Calculated properties

At the HSE06 hybrid DFT level, chalcostibite copper antimony disulfide (uniaxially strained by -0.8% along [010]) shows a longest distance from Cu to its first shell of neighbours of 2.333 Å and a mean transverse strain of 0.229 %.
At the r2SCAN meta-GGA level, Nb3Ta2Mo2 [R-3m, rhombohedral] (in the unit cell of Nb3W2Mo2) shows a mean distance to the nearest neighbour of 2.720 Å and a mean distance from the Ta site to its 14 nearest neighbours of 2.967 Å.
At the r2SCAN meta-GGA level, SrAl2Te4 [P4/nbm, tetragonal] (remark: without LO-TO splitting) shows a highest zone-center phonon of 367 cm⁻¹.
At the r²SCAN+SOC level, LiGeP2 [I-42d, tetragonal] shows a density of states within about 0.2 eV of the Fermi level of 0.721 states/eV per atom.
According to SevenNet-l3i5 (machine-learned potential), Nb4CN [P-3m1, trigonal] has a volume of 14.2 Å³ per atom.
According to PET-OMAD-S (machine-learned potential), KRbBi2S4 [C2, monoclinic] has a formation energy of -0.76 eV per atom.
At the GFN1-xTB (tight binding) level, h-BN [P63/mmc] (+2.4% biaxial strain in the (0001) plane) shows an energy relative to the unstrained cell of 33.33 meV/atom and a mean in-plane stress, positive in tension of 22.66 GPa.
According to r2SCAN meta-GGA, Hg3ZnSTe3 [R3m, rhombohedral] has a density of 7.179 g/cm³, a mean distance to the nearest neighbour of 2.667 Å, a lattice constant a of 4.453 Å, a lattice constant c of 43.72 Å and a mean distance from the Hg site to its 4 nearest neighbours of 2.750 Å.
According to r2SCAN meta-GGA, ScZr2 [I4/mmm, tetragonal] (remark: doubtful) has a phonon-limited resistivity at 300 K of 126.7 μΩ cm.
At the RS-DDH level, Rb2LiIrBr6 [P-3m1, trigonal] (biaxially strained by +2.4% in the (11-20) plane) shows a calculated smallest direct gap of 4.393 eV.
According to HSE06+BSE, Ca2Pb3O8 [C2/m, monoclinic] (15 GPa) has a refractive index at 589 nm with excitons of 2.219.
According to PET-MAD-S 1.6 (machine-learned potential), Ti4Si3Ge [C2/m, monoclinic] has a formation energy of -0.52 eV per atom.
At the MACE-MPA-0 (machine-learned potential) level, Cr2MoIr6Zn3 [Cmmm, orthorhombic] shows a shear modulus (Hill average) of 113.5 GPa, a Young's modulus (Hill average) of 296.4 GPa, a highest zone-centre vibration of the computed cell of 251.8 cm⁻¹, an energy of mixing from MoIr2Zn and CrIr2Zn in the P4/mmm structure of 13.71 meV/atom, a Poisson's ratio (Hill average) of 0.306 and a longitudinal speed of sound in a polycrystal of 5.149 km/s.
At the PET-MAD-S 1.6 (machine-learned potential) level, In3GaSb4 [P-43m, cubic] shows a volume of 33.4 Å³ per atom.
At the SevenNet-0+D3(BJ) (machine-learned potential) level, In2Bi2Se5 [P-3m1] (-3% biaxial strain in the (0001) plane) shows a lowest optical phonon at the zone centre (negative if imaginary) of 21.17 cm⁻¹.
At the PET-OMAD-S (machine-learned potential) level, CaCu2GaAl [I-4m2] (remark: without LO-TO splitting) shows a highest zone-center phonon of 276 cm⁻¹.
At the DFT (PBEsol) level, MgCdZn3Se5 [R3m, rhombohedral] shows a volume of 24.2 Å³ per atom.
According to DFT (PBEsol), Gd2N [R-3m] has a magnetic moment of 4.95 μB per atom.
At the SG4 level, Zn2SeTe [P3m1, trigonal] shows a calculated smallest direct gap of 0.584 eV. As measured, ZnSe0.5Te0.5 (alloy, F-43m) has a band gap of 2.3 eV.
According to BEEF-vdW, NbRh2Hg [I4/mmm, tetragonal] (biaxially strained by +2% in the (001) plane) has a volume of 16.8 Å³ per atom.
At the DFT (PBEsol) level, BaSrAg4 [Immm, orthorhombic] (in the unit cell of BaSrCu4) shows a density of states within about 0.2 eV of the Fermi level of 0.432 states/eV per atom.
At the r²SCAN+D3(BJ) level, Hf4S2Se5Te [P3m1] (remark: without LO-TO splitting) shows a highest zone-center phonon of 303 cm⁻¹.
According to r2SCAN meta-GGA, Ta3NbV2C6 [P4mm, tetragonal] has a density of states within about 0.4 eV of the Fermi level of 0.437 states/eV per atom.
According to DFT (PBEsol), LaCuAuGe2 [I-4m2, tetragonal] (remark: without LO-TO splitting) has a highest zone-center phonon of 246 cm⁻¹.